Calculated properties

The reaction SiHCl3(g) → SiHCl2* + Cl* (dissociative adsorption; SiHCl2 goes to the Ge atom and Cl to the Si atom) at two neighbouring rebonded atoms at a step's foot (bare Si and bare Ge) on otherwise hydrogen-covered silicon (001)-(2×1) surface with SB steps in the rebonded configuration (slab model with a 4.73 nm² lateral cell) was studied in r2SCAN+rVV10, where its difference in zero-point energy between the transition state and the adsorbed state equals -0.02 eV, its zero-point vibrational contribution to the energy of the activated complex, relative to the separated reactants equals -0.02 eV, its zero-point energy correction to the adsorption energy before reaction equals 0.00 eV and its zero-point energy correction to the reaction energy from the separated reactants to the product equals 0.02 eV. An O atom (bonded to 2 In and 2 Zn; to 1 In and 2 Zn without the defect; 2.62 Å from the defect) at interstitial H (charge -1; as H on metal; nearest metals In at 1.8 Å, Zn at 2.3 Å, Zn at 2.6 Å, Zn at 2.7 Å and In at 3.2 Å) in amorphous In-Zn-O with In:Zn = 1:1 was studied in LAK on r2SCAN geometries (remark: such values missed their lab check; a learned potential made the glass; usually not the lowest form at this charge), where its ¹⁷O C_Q equals 1.67 MHz. Within rev-vdW-DF2//r2SCAN+rVV10, the reaction OH* + MeSO3H → O3SMe* + H2O (MeSO3H = methanesulfonic acid) on amorphous SiO2 with 4.1 OH per nm² (1.45 nm² cell) (remark: r2SCAN+rVV10 missed its lab check on barriers; one patch of a glass that a learned potential made; the slab has a lower form) is found to have an activation barrier from the adsorbed state of 0.70 eV and an apparent barrier (transition state vs. separated reactants) of -0.46 eV. Within DD-RSH-CAM, a hydrogen-for-oxygen substitution in trigonal yttrium oxyfluoride (remark: this charge state isn't settled) is found to have a r_min(H–Y), charge state q = -2 of 2.22 angstrom, a H off-site displacement, q = -2 of 1.82 angstrom, a r_min(H–Y), charge state q = -3 of 2.21 angstrom and a H off-site displacement, q = -3 of 1.80 angstrom. Within ωB97M-V//PBE0-D3(BJ), the gas-phase reaction Ir(allyl)(CO)2 + H2 → IrH(CO)2 + propene (remark: not checked against measurements) is found to have a ΔH_298K for the reaction of 126.4 kJ mol⁻¹, a reaction free energy at 298 K and 1 bar of 104 kJ mol⁻¹, a reaction free energy at 500 K and 1 bar of 89 kJ mol⁻¹ and a reaction free energy at 700 K and 1 bar of 75 kJ mol⁻¹. Within HSE06 on r2SCAN geometries, a Ga atom (bonded to 4 O; to 5 O without the defect; 2.34 Å from the defect) at an O vacancy holding two H (charge +2; as one H on metal and a hydroxyl; the missing O was bonded to 3 Ga; nearest metals Ga at 1.6 Å, Ga at 2.0 Å, Ga at 2.3 Å, Zn at 3.1 Å and Ga at 3.2 Å) in amorphous Ga-Zn-O with Ga:Zn = 2:1 (remark: such values missed their lab check; a learned potential made the glass) is found to have a ⁷¹Ga NMR quadrupolar coupling parameter C_Q of -20.2 MHz. gaseous Zr(SH)2 (name: bis(sulfanyl)zirconium) was studied in ωB97M-V//ωB97X-D3(BJ), where its Zr 5s weight in the excess-electron MO of the relaxed anion equals 52 %, its Zr 4d weight in the excess-electron MO of the relaxed anion equals 38 %, its H 1s weight in the excess-electron MO of the relaxed anion equals 4 % and its RMS orbital radius of the additional electron in the relaxed negative ion equals 2.3 angstrom. the aqueous equilibrium [TaO(OH)4(H2O)]⁻ + C3H4O4 ⇌ [TaO(C3H2O4)(OH)2(H2O)]⁻ + 2 H2O (ligand, in any protonation state: malonate) was studied in r2SCAN-D4/SMD//B3LYP-D4 with no outer waters (remark: not checked against measurements, and ωB97M-V/SMD's mean absolute error on binding constants is 8.1 log units), where its log K at 25 °C equals 12.4. atomic H adsorbed on Ru(0001) precovered with 1.9 chd per nm² (1.59 nm² cell, chd: 1,3-cyclohexadiene) was studied in r2SCAN+rVV10//rev-vdW-DF2 (remark: the same calculation in rev-vdW-DF2 missed its lab check on clean surfaces), where its formation energy relative to H₂(g) equals -0.70 eV. The ligand transfer F* + SiHCl(CH3)2 → Cl* + SiHF(CH3)2, which hands Cl to a top In atom (originally bonded to 6 F) on (01-12)-oriented InF₃ surface (periodic surface cell, 1.17 nm² in area) was studied in RPBE//r2SCAN+rVV10 (remark: r2SCAN+rVV10 missed its lab check on barriers), where its activation energy from the adsorbed state equals 0.29 eV, its energy of the transition state relative to the isolated reactants equals 0.57 eV, its reverse barrier from the adsorbed products equals 0.90 eV and its overall activation barrier including product desorption (maximum energy increase from any state to a subsequent one) equals 0.57 eV. one zinc atom incorporated on the silicon sublattice of CoSi at 3.0 Å below the Co/Si-terminated (100) face was studied in BEEF-vdW on rescaled rev-vdW-DF2 geometries (remark: the same calculation in rev-vdW-DF2 missed its lab check on pure metals; the clean slab may be magnetic), where its ΔE_sub (Zn from Zn(s), Si to Si(s)) equals 1.27 eV. Within TASK, V_O defect in the interface region of Si₂N₂O on Si(001) (at a depth of 2.8 Å in amorphous Si₂N₂O from interface 2, 2-fold coordinated by Si) (remark: one site in one model; shallow levels aren't counted) is found to have a q for all E_F within the Si band gap of 0.00 e. the isolated neutral Tc–Ru diatomic system (lowest state found, classical two-body scattering using the repulsive portion of V(R), COM collision energy) was studied in scalar-relativistic PBE0 (remark: not checked against measurements), where its transport cross-section σ_tr at E = 100 eV equals 4.37 Å², its transport cross-section σ_tr at E = 300 eV equals 2.98 Å², its transport cross-section σ_tr at E = 1000 eV equals 1.77 Å² and its transport cross-section σ_tr at E = 3000 eV equals 0.955 Å². Within LAK on r2SCAN geometries, an H atom (neighbours Zn at 1.67 Å (which has 4 O), Zn at 1.71 Å (4 O); nearest O at 2.46 and 2.60 Å) at interstitial H (charge -1; as H on metal; nearest metals Zn at 1.7 Å, Zn at 1.7 Å, Zn at 2.4 Å, Zn at 2.5 Å and Zn at 3.0 Å) in amorphous InGaZnO4 (cooled at 270 K/ps) (remark: such values missed their lab check, which had only other elements; a learned potential made the glass; usually not the lowest form at this charge; the sign means little, as η is near 1) is found to have a C_Q(²H) of -0.037 MHz and an asymmetry η_Q of the quadrupole coupling tensor of 0.92. Within r2SCAN molecular dynamics, the recoil ejection of N from the surface of structurally rearranged model of a-Si₃N₄ with F and NH species (T = 0 K, cell area A = 1.16 nm², outward recoil ⊥ surface, N bound to 3 substrate Si atoms, height −1.35 Å relative to the topmost atom) (remark: not checked against measurements; a learned potential made the glass; from the kinematics of one elastic head-on hit from behind, so not a sputtering threshold) is found to have a minimum He ion energy needed to transfer the threshold recoil energy of 15.7 eV, a minimum Ne ion energy needed to transfer the threshold recoil energy of 11.2 eV, a minimum Ar ion energy needed to transfer the threshold recoil energy of 14.1 eV, a minimum Kr ion energy needed to transfer the threshold recoil energy of 22.1 eV, a minimum Xe ion energy needed to transfer the threshold recoil energy of 31.2 eV and a threshold electron energy for knock-on ejection of 65.2 keV. the H-transfer step from adsorbed CH₃NHC to the Ir(111) surface, CH₃NHC* → CH₂NHC* + H* was studied in optB88-vdW//rev-vdW-DF2 (remark: the same calculation in rev-vdW-DF2 missed its lab check), where its activation energy (E_a) relative to the adsorbed reactant state equals 1.02 eV.